Simulation summary

According to hybrid DFT (HSE06), an N vacancy near the Si3N4/GaN interface, polar faces of GaN (3.7 Å deep in a-Si3N4 on N-face GaN (000-1), interface 2, 3 Si neighbours) (remark: one site in one model; includes a wider rearrangement of the stack; not converged with the cell's size; this method missed its lab check) has a transition level above valence band of amorphous Si3N4 (+2/+1) of 0.72 eV and a transition level below conduction band of amorphous Si3N4 (+2/+1) of 3.72 eV.

At the RPBE//r2SCAN+rVV10 level, the etch step (*C)CH3 → *CH + CH2(g) (CH2 leaving; once the site has reacted with 2 H2) on diamond(100)-(2×1) with each dimer atom capped by one H (periodic slab with a lateral area of 1.01 nm²) (remark: r2SCAN+rVV10 missed its lab check on desorption; may include the relief of strain in an etched pit) shows a reaction energy (to the separated products) of 1.80 eV.

According to r2SCAN+rVV10, a C atom (in CH3; bonded to 3 H, and to Si of the surface) of reacted Pt(MeCp)Me3 (split into C8H13Pt (on Ge and Si) and CH3 (on Si)) on clean, dimerized Si0.5Ge0.5(100) with p(2x2) dimer buckling (at a coverage of 0.82/nm²) (remark: one random arrangement of the alloy; other products may be lower) has a shortest bond length C-H of 1.09 Å, a longest bond length C-H of 1.10 Å, a bond length C-Si (to the surface) of 1.90 Å and a height above the adsorbate-free surface's top heavy atom of 1.3 Å.

At the r2SCAN+rVV10//rev-vdW-DF2 level, the reaction Al(N(CH3)2)3* + CuI* → Al(N(CH3)2)3I* + Cu* on Al/Cu-terminated θ-CuAl2(101) (remark: this method puts whole depositions too far uphill) shows a reaction energy (each species adsorbed separately) of 0.38 eV.